First-principles data

HSE06 hybrid DFT predicts that Fe at the Si position in β-silicon carbide (3C polytype, charge 0, spin 2, about C3v symmetry, nucleus: C with 3 Si at 1.88 to 1.90 Å and 1 Fe at 1.99 Å, 1.99 Å from the atom with the most spin) (remark: may be spin-contaminated) has a principal ¹³C hyperfine coupling constant of smallest magnitude of -4.20 MHz, an intermediate-magnitude principal value of the ¹³C hyperfine tensor of -4.20 MHz, a ¹³C hyperfine principal value Azz (largest in magnitude) of -19.7 MHz and a core spin-polarisation contribution to the ¹³C Fermi contact term of 6.25 MHz.

HSE06 hybrid DFT predicts that Ge on C's site next to O on C's site in C (Fd-3m) (charge +1, spin 1/2, about Cs symmetry, nucleus: C with 4 C at 1.53 to 1.55 Å, 2.32 Å from the atom with the most spin, mean of 2 alike) has a principal ¹³C hyperfine coupling constant of smallest magnitude of 36.2 MHz, an intermediate-magnitude principal value of the ¹³C hyperfine tensor of 36.5 MHz, a ¹³C hyperfine principal value Azz (largest in magnitude) of 51.8 MHz and a core spin-polarisation contribution to the ¹³C Fermi contact term of -4.40 MHz.